[ωB97X-D3(BJ)] prereaction complex for gas-phase formation of Al(HCOO)(CH3)Cl and CH4 from Al(CH3)2Cl and HCOOH by protonolysis, spin singlet: interatomic distance R(Al-C) for the bond cleaved during the reaction = 1.95 Å, Al-C Mayer bond order (bond broken by the reaction) = 1.08, interatomic distance R(H-O) for the bond cleaved during the reaction = 1.01 Å, H-O Mayer bond order (bond broken by the reaction) = 0.83, Al–O distance (bond formed in the reaction) = 1.94 Å, Mayer bond order of the Al–O bond formed in the reaction = 0.50
[rev-vdW-DF2] CH3C(CH)CH2(ads) on Mo(321): q_Bader(ads) = -0.98 e, work-function difference between the surface with and without the adsorbate, one adsorbate per 1.11 nm² = -0.33 eV, highest-frequency harmonic mode of the adsorbate = 3017 cm^-1
[ωB97M-V//ωB97X-D3(BJ)] gas-phase dissociation PdCpF⁻ → PdCp⁻ (rearranged) + F (remark: not checked against measurements): dissociation energy at 0 K = 4.52 eV
[optB88-vdW//rev-vdW-DF2] the reaction Ru(cymene)(tmm)* + O* → Ru(tmm)* + cyclo[C(CH(CH3)2)CH(O)CHC(CH3)CHCH]* on Ru(0001), cymene: p-cymene, tmm: trimethylenemethane (remark: the same calculation in rev-vdW-DF2 missed its lab check; the path may rise further; only an estimate, as no saddle converged): E_act vs. separately adsorbed reactants = 2.19 eV
[LC-ωPBE-D3(BJ)/SMD//B3LYP-D4 with no outer waters] displacement of H2O from [Fe(H2O)6]³⁺ by C2H3N to form [Fe(C2H3N)(H2O)5]³⁺ in aqueous solution, ligand, in any protonation state: acetonitrile (remark: the same calculation in ωB97M-V/SMD missed its lab check; the method's mean absolute error on like measurements is 8.8 log units): common logarithm of the equilibrium binding constant at 25 °C = -0.8
[rev-vdW-DF2] splitting of Al(CH2CHCH2)Cl2* into AlCl2* + CH2CHCH2* on the mixed aluminum/rhodium-terminated RhAl(110) surface (remark: this method puts whole depositions too far uphill): ΔE_rxn (species adsorbed separately) = -0.35 eV
[PBEsol ΔSCF on HSE06 geometries] amorphous HfO2 on amorphous InGaZn4O7, added N atom (bonded to 2 O at 1.39 to 1.47 Å and 1 Ga at 1.96 Å; 0.5 Å into the amorphous HfO2 from the interface) at an O vacancy with added NH (charge +4; 0.4 Å into the amorphous InGaZn4O7 from the interface) in a stack (remark: atoms' shifts narrowly missed their lab check; one small model of the interface; includes a wider rearrangement of the stack; atoms move off their sites; the passivant doesn't stay bonded at the defect): EB(N 1s) with respect to the VBM of a-InGaZn4O7, calibrated with a single experimental peak = 399.63 eV
[ωB97X-D3(BJ)] the gas-phase reaction HfCpCl3 + Si(OCH3)(OSiH3)3 → Hf(OSi(OSiH3)3)CpCl2 + CH3Cl, second reactant: a molecular model of a methoxy group; surface modeled: silica: entropy of activation at 298 K and 1 bar (singlet pathway, from separated reactants) = -247.0 J/(mol K), vibrational zero-point component of Δ‡H on the singlet PES referenced to the separated reactants = -0.5 kJ/mol
[ωB97X-D3(BJ)] gaseous EtOH, name: ethanol: vibrational zero-point energy = 2.192 eV
[r²SCAN ΔSCF on r²SCAN+rVV10 geometries] α-cristobalite SiO2(101) surface with 4.9 single silanol groups per nm², O atom (in Cl3HfMgO; bonded to Hf and Mg) of the adsorbed product of the step Mg-O-H* + HfCl4 → Mg-O-HfCl3* + HCl (earlier: MgCp2 binds at O-H and loses Cp as CpH, then H2O replaces the grafted group's Cp with OH, releasing CpH), adsorbed at a surface density of 0.61 × 10¹⁴ per cm² (remark: its lab check passed, but had no case like this; the product may have lower forms): O 1s core-electron binding energy (CEBE) from the adsorbate-free substrate's vacuum level on a scale anchored to one measured line = 535.94 eV, ΔBE(O 1s) vs. the substrate peak = -2.03 eV, O 1s CLS in the initial-state approximation, relative to the substrate peak = -1.14 eV, core-hole screening contribution to the O 1s BE shift relative to the substrate signal = -0.89 eV
[rev-vdW-DF2 on r²SCAN+rVV10 geometries] hydrogenated amorphous silicon carbonitride (SiCN:H) with 21% H (modelled as Si46N32C26H28), one HCl molecule, at one cell's lowest site, centred 2.26 Å from the nearest atom of the undisturbed glass, closest contact H to C 1.90 Å (remark: not checked against measurements; the glass is a bond-switching model; for the intact gas, which may also react with the glass): gas insertion energy E_ins (w.r.t. the free gas, negative for binding) = 0.10 eV
[r²SCAN+rVV10] lone Mo atom on a substrate-free pristine 1H-MoS2 single layer (remark: this method missed its lab check; a lower state that displaces an atom of the sheet isn't counted): adsorption energy at the most stable site, relative to the isolated atom (positive = bound) = 1.66 eV, energy of the Mo atom at its global minimum site, bulk Mo as reference = 4.33 eV
[PBEsol ΔSCF on r²SCAN+rVV10 geometries] Si(100)-(2×1), with one OH and one H on each dimer, and every OH on the same side of the row, O atom (in MoO2; bonded to Mo; one of 2 alike) of the adsorbed product of the step O-H* + O-MoO2Cl* → (O)2MoO2* + HCl (earlier: MoO2Cl2 binds at O-H and loses Cl as HCl), coverage 0.85 per nm² (remark: its lab check passed, but had no case like this; the product may have lower forms; less sure, as electrons probably drifted into a level that the hole pulls down): O 1s core-electron binding energy (CEBE) from the adsorbate-free substrate's vacuum level on a scale anchored to one measured line = 535.19 eV
[rev-vdW-DF2//r²SCAN+rVV10] SiMeCl3 adsorbed on amorphous HfO2 with 6.7 OH per nm², coverage 0.84 per nm², reacted: split into SiCH3Cl2 (on O) and Cl (on Hf), 1 Si-Cl bond opened (remark: not checked against measurements; one small patch, and a learned potential made the glass; other products may be lower): E_ads for reactive adsorption from the gas phase (negative if exothermic) = -1.70 eV
[ωB97X-D3(BJ)] gaseous RuCl(OH)⁻, quartet, anion of: chloro(hydroxo)ruthenium: vibrational zero-point energy = 0.341 eV
[optB88-vdW//rev-vdW-DF2] the reaction C2H4* + O* → CH2CH* + OH* on Co(0001) (remark: the same calculation in rev-vdW-DF2 missed its lab check): E_act vs. separately adsorbed reactants = 1.23 eV